Calculated properties

* β-B2O3: r2SCAN (remark: signs depend on the cell's orientation) piezoelectric constant e15 -0.12 C/m², piezoelectric constant e24 0.80 C/m², piezoelectric constant e31 0.05 C/m², piezoelectric constant e32 0.56 C/m², piezoelectric constant e33 -0.75 C/m²
* aluminate sodalite Cd4Al6O12Te: r2SCAN (remark: signs depend on the cell's orientation) piezoelectric constant e14 0.21 C/m²
* BaGeSi3O9 (space group P-6c2): r2SCAN (remark: signs depend on the cell's orientation) piezoelectric constant e22 0.06 C/m²
* KNdGeS4 (space group P2_1): r²SCAN+rVV10 and r²SCAN (remark: signs depend on the cell's orientation) piezoelectric constant e34 -0.06 C/m², piezoelectric constant e36 0.04 C/m²
* BiGeF7 (space group P2_1): r2SCAN (remark: signs depend on the cell's orientation) piezoelectric constant e34 -0.10 C/m², piezoelectric constant e36 -0.17 C/m²
* CrGeMoO6 (space group P4_2nm): r²SCAN+U and HSE06 (remark: signs depend on the cell's orientation) piezoelectric constant e15 0.36 C/m², piezoelectric constant e31 0.16 C/m², piezoelectric constant e33 -0.34 C/m²
* CaSO4 (space group P6_222): r2SCAN (remark: signs depend on the cell's orientation) piezoelectric constant e14 -0.03 C/m²
* BaPtIrO6 (space group P312): r²SCAN and HSE06 (remark: signs depend on the cell's orientation) piezoelectric constant e14 -0.10 C/m², piezoelectric constant e22 -0.17 C/m²
* LaHfO2N (space group I2_12_12_1): r2SCAN (remark: signs depend on the cell's orientation) piezoelectric constant e14 -0.19 C/m², piezoelectric constant e25 -0.35 C/m², piezoelectric constant e36 -0.83 C/m²
* AlPSe3S (space group P1): r²SCAN+rVV10 and r²SCAN (remark: signs depend on the cell's orientation) piezoelectric constant e21 -0.04 C/m², piezoelectric constant e22 0.02 C/m², piezoelectric constant e23 -0.01 C/m², piezoelectric constant e24 0.03 C/m², piezoelectric constant e25 -0.04 C/m², piezoelectric constant e26 0.01 C/m²
* CuFeP2O7 (space group P1): PBEsol+U (remark: signs depend on the cell's orientation) piezoelectric constant e34 -0.18 C/m², piezoelectric constant e36 -0.01 C/m²
* CdAlSbS (space group R3m): r²SCAN+rVV10 and r²SCAN (remark: signs depend on the cell's orientation) piezoelectric constant e15 0.06 C/m², piezoelectric constant e22 0.04 C/m², piezoelectric constant e31 -0.15 C/m², piezoelectric constant e33 -0.39 C/m²
* La2Mo2O9 (space group P1): r2SCAN (remark: signs depend on the cell's orientation) piezoelectric constant e31 0.92 C/m², piezoelectric constant e32 0.33 C/m², piezoelectric constant e33 2.16 C/m², piezoelectric constant e34 0.50 C/m², piezoelectric constant e35 0.43 C/m², piezoelectric constant e36 -0.17 C/m²
* LiSi2N3 (space group Cmc2_1): r2SCAN (remark: signs depend on the cell's orientation) piezoelectric constant e15 0.25 C/m², piezoelectric constant e24 0.07 C/m², piezoelectric constant e31 0.48 C/m², piezoelectric constant e32 0.20 C/m², piezoelectric constant e33 -0.83 C/m²
* swedenborgite (NaBe4SbO7): r2SCAN (remark: signs depend on the cell's orientation) piezoelectric constant e15 0.14 C/m², piezoelectric constant e31 0.13 C/m², piezoelectric constant e33 -0.26 C/m²
* Hg2CdS3 (space group Cmc2_1): r²SCAN+rVV10 and r²SCAN (remark: signs depend on the cell's orientation) piezoelectric constant e15 0.32 C/m², piezoelectric constant e24 0.31 C/m², piezoelectric constant e31 0.42 C/m², piezoelectric constant e32 0.43 C/m², piezoelectric constant e33 -0.67 C/m²
* Sr2Zn2O2TeS (space group P3m1): r2SCAN (remark: signs depend on the cell's orientation) piezoelectric constant e15 -0.40 C/m², piezoelectric constant e22 0.16 C/m², piezoelectric constant e31 -0.35 C/m², piezoelectric constant e33 0.19 C/m²
* MgAl2Te2Se2 (space group C2): r²SCAN+rVV10 and r²SCAN (remark: signs depend on the cell's orientation) piezoelectric constant e14 0.00 C/m², piezoelectric constant e16 0.13 C/m², piezoelectric constant e21 0.21 C/m², piezoelectric constant e22 -0.04 C/m², piezoelectric constant e23 -0.14 C/m², piezoelectric constant e25 0.03 C/m²
* 3R-MoSeS (space group R3m): r²SCAN+rVV10 and r²SCAN (remark: signs depend on the cell's orientation) piezoelectric constant e15 0.09 C/m², piezoelectric constant e22 -0.54 C/m², piezoelectric constant e31 0.03 C/m², piezoelectric constant e33 0.37 C/m²
* luzonite-type In0.25Ga0.75As: r²SCAN+rVV10 and r²SCAN (remark: signs depend on the cell's orientation) piezoelectric constant e14 -0.18 C/m²
* Na6PbO5 (space group I4mm): r2SCAN (remark: signs depend on the cell's orientation) piezoelectric constant e15 -0.01 C/m², piezoelectric constant e31 -0.06 C/m², piezoelectric constant e33 -0.47 C/m²
* ordered inverse spinel Zn2SnO4 (space group P4_122): r2SCAN (remark: signs depend on the cell's orientation) piezoelectric constant e14 0.06 C/m²
* Mg2InNbO6 (space group R3): r2SCAN (remark: signs depend on the cell's orientation) piezoelectric constant e11 -0.33 C/m², piezoelectric constant e14 0.20 C/m², piezoelectric constant e15 0.79 C/m², piezoelectric constant e22 0.39 C/m², piezoelectric constant e31 -0.04 C/m², piezoelectric constant e33 -0.14 C/m²
* alpha-GaPO4 (space group P3121): r2SCAN (remark: signs depend on the cell's orientation) piezoelectric constant e11 0.22 C/m², piezoelectric constant e14 0.11 C/m²